When Cu1 Ni3 [Cmmm] is calculated with r2SCAN, the real permittivity ε′ at 633 nm is -12 and the absorptive part ε2 of the complex permittivity for 633 nm light is 17.